First-principles data

Calculations on P42/mnm SnO₂ with [Br_O] = 1.1×10²¹ cm⁻³ (2.08% of O sites) (periodic array of neutral dopants, at the undoped r2SCAN lattice, site symmetry m, no spin-orbit coupling) with r²SCAN (remark: not checked against measurements; another form is close in energy, and other methods may prefer it) yield a doping-induced valence band edge shift (aligned at the host cores) of -0.029 eV, an unfolded spectral weight of the valence band maximum of 89 %, a Br character of the VBM of 2.2 %, a conduction-band shift ΔE_c relative to the undoped crystal, aligned at the host cores of -0.009 eV, a band-unfolding weight of the CBM state of 98 % and a Br contribution to the conduction band minimum of 1.3 %.
Calculations on N on Te's site beside a vacancy of Te across the layer in free-standing monolayer 2H-MoTe₂ with HSE (remark: such sites, shapes and spins missed their lab check) yield a net magnetic moment from spin at q = -1 of 2 μ_B, a nearest-neighbour N–Mo distance in charge state -1 of 1.94 Å, a q_Bader(N), charge state -1 of -1.34 e, a nearest-neighbour N–Mo distance in charge state -2 of 1.92 Å and a q_Bader(N), charge state -2 of -1.32 e.
Calculations on the reaction Ru(dmbd)(CO)3 → Ru(dmbd)(CO)2* + CO* (Ru(dmbd)(CO)3 = tricarbonyl(2,3-dimethylbutadiene)ruthenium) on molybdenum (110) surface with an ordered (2×1) oxygen adlayer in three-fold hollows at half-monolayer coverage (1.12 nm² cell, gas at 10 Pa) with transition-state theory on r²SCAN+rVV10 (remark: this method missed its lab check on sticking probabilities; the product is barely a minimum) yield a log10 of the backward rate constant (s⁻¹) at 250 °C of 12.4.
Calculations on an As dangling bond (backed by two Ga and one Al) near the interface of Al2O3 on As-terminated GaAs(001) (1.0 Å into the GaAs from interface 2, the lower As-terminated (001) face of GaAs against Al2O3, total charge 0, reaction: among the atoms of As• + HF, a step that breaks As-H and Al-F and forms As-H and Al-F) with HISS (remark: one path at one site in one model; the dangling bond's spin starts on another atom; an end point may not be fully relaxed; not checked against measurements) yield a reaction energy, ΔE of 1.17 eV.
With DLPNO-CCSD(T)/CBS//B3LYP-D4 plus ωB97M-V/SMD solvation with no outer waters and a literature proton hydration energy, we obtain for Sb(C₃H₂O₄)(OH)(H₂O)(aq) + H₂O = Sb(C₃H₂O₄)(OH)₂(H₂O)⁻ + H⁺ (ligand, in any protonation state: malonate) (remark: the same calculation in ωB97M-V/SMD missed its lab check; the method's mean absolute error on like measurements is 4.4 log units) a pKa value at 25 °C of 7.8.
With PBE0-D3(BJ)/SMD//B3LYP-D4, we obtain for the aqueous oxidation of the Si-H bond of Si(NH2)3-H (a cluster model of hydrogen-rich nitride or polysilazane) by H2O2 (3 further explicit waters, etchant at 1 mol/L, multistep oxidation) (remark: this method missed its lab check; the vibrations don't confirm a saddle) a Gibbs free energy of the first transition state (Si-O bond formation) relative to the separated reactants at 25 °C of 50.6 kJ/mol.
With RPBE//rev-vdW-DF2, we obtain for Ta(CH₃)(NH₃)Cl₂ on N-terminated ε-TaN(101̄1) (remark: the same calculation in rev-vdW-DF2 missed its lab check; some starts fell apart, so it may be short-lived) a ΔE_f (vs. Ta(s), CH₄(g), HCl(g), NH₃(g), H₂(g)) of -2.79 eV.
With a collision-limit estimate on PBE0-D3(BJ), we obtain for the gas-phase reaction Sc(allyl)3 → Sc(allyl)2 + allyl (remark: not checked against measurements) a log10 of the upper-bound first-order rate constant (s⁻¹) in the high-pressure limit at 200 °C of -11.1, a log10 of the upper-bound first-order rate constant (s⁻¹) in the high-pressure limit at 300 °C of -5.8 and a log10 of the upper-bound first-order rate constant (s⁻¹) in the high-pressure limit at 400 °C of -2.1.
With ωB97M-V//ωB97X-D3(BJ), we obtain for the gas-phase dissociative electron attachment e⁻ + AsH(iPr) → AsH + iPr⁻ (remark: not checked against measurements) a 0 K thermochemical threshold energy of 2.58 eV.
With r²SCAN, we obtain for In₂O₃ (Ia-3) doped with silicon to 9.5×10²⁰ cm⁻³ (3.12% of the indium sites) (periodic array of neutral dopants, site beside 6 O, at the undoped r2SCAN lattice, site symmetry -3) (remark: not checked against measurements; another form is close in energy, and other methods may prefer it) an average Si nearest-neighbor distance of 1.862 Å, a displacement of the Si atom from its ideal lattice site of 0.00 Å, an average nearest-neighbor distance of the replaced atom in the undoped crystal of 2.183 Å, an average linear lattice expansion if the cell were free to relax of -0.357 %, a solute lattice expansion coefficient (linear strain per solute number density) of -3.74 Å³ and a calculated shift in band-gap energy when only the dopants' lattice strain is included of 0.061 eV.
With r²SCAN+rVV10, we obtain for Ru(EtCp)2 adsorbed on bare Cu2O(111) (coverage 0.81 per nm², intact) (remark: not checked against measurements; the surface is metastable, as it has a lower form) a binding energy to the surface (negative if bound) of -1.66 eV.
Calculations on the reaction HfCp(NMe2)3 → Hf(C5H5)(NMe2)2* + NMe2* (HfCp(NMe2)3 = (cyclopentadienyl)tris(dimethylamido)hafnium) at a full inhibitor layer of trimethylamine (bound by NMe3 → C3H8N* + ½ H2; 3.2 per nm²), less one molecule per cell, on pristine Ru(0001) (1.57 nm² cell) with rev-vdW-DF2//r²SCAN+rVV10 (remark: not checked against measurements; an unconfirmed saddle; the inhibitors move aside, over an unknown barrier) yield a ΔE_TS (vs. separated reactants) of 1.26 eV, an activation energy E_a referenced to the adsorbed state of 2.14 eV and a change in transition-state energy on inhibition, inhibited minus uninhibited, most favourable site on each surface of 3.04 eV.
Calculations on the reaction Ir(CH2CHCH2)(CO)3* + O* → Ir(CH2CHCH)(CO)3* + OH* on Ir(211) with RPBE//rev-vdW-DF2 (remark: the barrier may be far too high, as the path may not begin at the reactant's lowest pose; further bonds break past the saddle) yield an energy barrier measured from the isolated adsorbed reactants of 2.20 eV.
With B2GP-PLYP-D3(BJ)//ωB97X-D3(BJ), we obtain for the gas-phase dissociative electron attachment e⁻ + (CH2SiCl2)2 → C2H3Cl4Si2⁻ (SMILES Cl[Si]1(Cl)[CH][Si](Cl)(Cl)C1) + H (parent molecule: 1,1,3,3-tetrachloro-1,3-disilacyclobutane) (remark: not checked against measurements) a 0 K thermochemical threshold energy of 0.94 eV.
Calculations on an O atom (bonded to 2 Ga and 2 Zn; 2.53 Å from the defect) at interstitial H (charge +1; as a hydroxyl; nearest metals Zn at 2.4 Å, Ga at 2.4 Å, Ga at 2.5 Å, Ga at 2.5 Å and Zn at 2.6 Å) in amorphous In-Ga-Zn-O (In:Ga:Zn = 1:3:6) with r²SCAN (remark: such values missed their lab check; a learned potential made the glass; includes a lasting rearrangement of the glass) yield a ¹⁷O quadrupolar coupling constant C_Q of 2.78 MHz and an EFG asymmetry parameter η of 0.34.
With r²SCAN-D4//ωB97X-D3(BJ), we obtain for electron-impact ion-pair formation from gas-phase Nb(NH₂) giving Nb⁺ + NH₂⁻ (remark: not checked against measurements; an atom's spin-orbit lowering may be too small) a 0 K thermochemical threshold energy of 10.30 eV.